Calculated properties

Ga$_{2}$Al$_{6}$N$_{5}$P$_{3}$ [Cm, no. 8] was studied in hybrid DFT (HSE06), where its density of states N(E) averaged over approximately E$_{F}$ ± 0.4 eV equals 0.039 states/eV per atom. Ca$_{4}$Ag$_{3}$PdZn$_{2}$ [C2, no. 5] was studied in DFT (r2SCAN), where its density of states N(E) averaged over approximately E$_{F}$ ± 0.4 eV equals 0.506 states/eV per atom and its E$_{mix}$ (ref. Ca$_{2}$Pd$_{2}$Zn and Ca$_{2}$Ag$_{2}$Zn, both Immm) equals 7.005 meV/atom. Within WC, B20 PtAl [P213] is found to have a density of states N(E) averaged over approximately E$_{F}$ ± 0.4 eV of 0.200 states/eV per atom. Within DFT (PBEsol), a neutral vacant tellurium site (Va$_{\mathrm{Te}}$) (site 1 of 2) in Y$_{8}$ZnP$_{3}$Te$_{4}$ [R$\bar{3}$m, no. 166] (32-atom cell) is found to have a density of states N(E) averaged over approximately E$_{F}$ ± 0.4 eV of 0.568 states/eV per atom. ScZrSnC [P$\bar{6}$m2, no. 187] was studied in DFT (PBEsol), where its density of states N(E) averaged over approximately E$_{F}$ ± 0.4 eV equals 0.351 states/eV per atom. Cl substituting for C in AlNbCN [P3m1] (1 in 9) was studied in DFT (PBEsol), where its density of states N(E) averaged over approximately E$_{F}$ ± 0.4 eV equals 0.360 states/eV per atom. Sn$_{3}$Ge$_{4}$Si$_{5}$ [P1, no. 1] was studied in LAK, where its density of states N(E) averaged over approximately E$_{F}$ ± 0.4 eV equals 0.044 states/eV per atom. Within r²SCAN+D3(BJ), a neutral scandium antisite on the tin site (Sc$_{\mathrm{Sn}}$) in MgSc$_{2}$Sn [P4/mmm, no. 123] (32-atom cell) is found to have a density of states N(E) averaged over approximately E$_{F}$ ± 0.4 eV of 0.947 states/eV per atom. Indium-site silver (Ag$_{\mathrm{In}}$) in Y$_{3}$Rh$_{3}$In$_{2}$ [P6$_{3}$/mcm, no. 193] (1 in 8) was studied in HISS, where its density of states N(E) averaged over approximately E$_{F}$ ± 0.4 eV equals 0.480 states/eV per atom. Within DFT (PBEsol), cobalt-site palladium (Pd$_{\mathrm{Co}}$) in La$_{6}$IrCo [R$\bar{3}$, no. 148] (1 in 4) is found to have a density of states N(E) averaged over approximately E$_{F}$ ± 0.4 eV of 1.183 states/eV per atom. Within DFT-LDA, gallium-site tin (Sn$_{\mathrm{Ga}}$) in Ca$_{5}$GaGe$_{2}$ [I4/mcm, no. 140] (1 in 4) (remark: doubtful: the average over energy may be far from the value at the Fermi level itself, and can even change the other way) is found to have a density of states N(E) averaged over approximately E$_{F}$ ± 0.4 eV of 0.591 states/eV per atom. Within vdW-DF-cx, Nb$_{5}$Si$_{3}$ [I4/mcm, no. 140] is found to have a density of states N(E) averaged over approximately E$_{F}$ ± 0.4 eV of 0.424 states/eV per atom. MgScNb2N4 [P2/m] was studied in DFT (PBEsol), where its density of states N(E) averaged over approximately E$_{F}$ ± 0.4 eV equals 0.342 states/eV per atom. A neutral vacant gold site (Va$_{\mathrm{Au}}$) (site 2 of 2) in MgAu$_{6}$Ag [P$\bar{6}$m2, no. 187] (24-atom cell) was studied in DFT (PBEsol), where its density of states N(E) averaged over approximately E$_{F}$ ± 0.4 eV equals 0.279 states/eV per atom. Within hybrid DFT (HSE06), rhodium-site silver (Ag$_{\mathrm{Rh}}$) (next to 2 Rh and 6 Sn) in Rh$_{3}$Sn$_{4}$ [R$\bar{3}$m, no. 166] (1 in 12) is found to have a density of states N(E) averaged over approximately E$_{F}$ ± 0.4 eV of 0.315 states/eV per atom. Within DFT (PBEsol), gold-site platinum (Pt$_{\mathrm{Au}}$) (site 3 of 3) in Ba$_{2}$AgAu$_{4}$Sb$_{3}$ [C222, no. 21] (1 in 12) is found to have a density of states N(E) averaged over approximately E$_{F}$ ± 0.4 eV of 0.311 states/eV per atom. Within DFT (r2SCAN), Y substituting for Sn in L12 Ni3Sn [Pm-3m] (1 in 8) is found to have a density of states N(E) averaged over approximately E$_{F}$ ± 0.4 eV of 0.803 states/eV per atom. Within DFT (PBEsol), MnPd$_{2}$Ga [P4/mmm, no. 123] is found to have a density of states N(E) averaged over approximately E$_{F}$ ± 0.4 eV of 0.514 states/eV per atom, a spin polarisation near the Fermi level of -59.70 % and a largest atomic spin magnetic moment of 3.849 μB. Within PBEsol+SOC, zirconium replacing americium in americium antimonide [R-3m, rhombohedral] (substituted fraction x = 1/14) is found to have a density of states N(E) averaged over approximately E$_{F}$ ± 0.4 eV of 1.864 states/eV per atom, a cell spin magnetic moment of 6.014 μB, a largest atomic spin magnetic moment of 5.960 μB and a maximum absolute local orbital moment of 1.072 μB. Pt substituting for Pd (next to 2 Cr, 8 Pd and 2 Zn) in CrPd6Zn [Pmmm] (1 in 24) was studied in DFT (r2SCAN), where its density of states N(E) averaged over approximately E$_{F}$ ± 0.4 eV equals 0.904 states/eV per atom, its cell spin magnetic moment equals 0.006 μB and its largest atomic spin magnetic moment equals 3.444 μB. Within DFT (r2SCAN), aluminum-site sodium (Na$_{\mathrm{Al}}$) in L12 Pt$_{3}$Al (1 in 8) is found to have a density of states N(E) averaged over approximately E$_{F}$ ± 0.4 eV of 0.621 states/eV per atom. Niobium-site vanadium in Cs$_{2}$NaNbOF$_{5}$ [I4mm, no. 107] (1 in 4) was studied in DFT (r2SCAN), where its density of states N(E) averaged over approximately E$_{F}$ ± 0.4 eV equals 0.146 states/eV per atom and its largest atomic spin magnetic moment equals 0.837 μB. Cr substituting for In in Pd3In [Pm-3m] (1 in 8) was studied in DFT-LDA, where its density of states N(E) averaged over approximately E$_{F}$ ± 0.4 eV equals 0.778 states/eV per atom, its spin polarisation near the Fermi level equals 12.53 % and its largest atomic spin magnetic moment equals 2.744 μB. V$_{6}$IrGa [Pm$\bar{3}$, no. 200] was studied in DFT (r2SCAN), where its density of states N(E) averaged over approximately E$_{F}$ ± 0.4 eV equals 0.891 states/eV per atom. Platinum-site zinc (Zn$_{\mathrm{Pt}}$) in L12-ordered CrPt$_{3}$ (1 in 24) was studied in EV93, where its density of states N(E) averaged over approximately E$_{F}$ ± 0.4 eV equals 1.027 states/eV per atom, its spin polarisation near the Fermi level equals 60.66 %, its cell spin magnetic moment equals 22.22 μB and its largest atomic spin magnetic moment equals 2.924 μB. Within DFT (PBEsol), VCuGa$_{2}$ [P4/mmm, no. 123] is found to have a density of states N(E) averaged over approximately E$_{F}$ ± 0.4 eV of 0.437 states/eV per atom. P substituting for N in Nb2WCN2 [P-6m2] (1 in 8) was studied in DFT (r2SCAN), where its density of states N(E) averaged over approximately E$_{F}$ ± 0.4 eV equals 0.228 states/eV per atom. Within BEEF-vdW, a neutral tungsten antisite on the titanium site (W$_{\mathrm{Ti}}$) in TiNbWN$_{3}$ [P$\bar{6}$, no. 174] (36-atom cell) is found to have a density of states N(E) averaged over approximately E$_{F}$ ± 0.4 eV of 0.157 states/eV per atom. Within LAK, tr6-CaSi$_{2}$ is found to have a density of states N(E) averaged over approximately E$_{F}$ ± 0.4 eV of 0.121 states/eV per atom. ZrTiVN$_{4}$ [Cmc2$_{1}$, no. 36] was studied in DFT (r2SCAN), where its density of states N(E) averaged over approximately E$_{F}$ ± 0.4 eV equals 0.294 states/eV per atom. Within DFT-LDA, 3R-TaSe$_{2}$ is found to have a density of states N(E) averaged over approximately E$_{F}$ ± 0.4 eV of 0.669 states/eV per atom. Within HISS, Pt2Si [P-62m] is found to have a density of states N(E) averaged over approximately E$_{F}$ ± 0.4 eV of 0.148 states/eV per atom.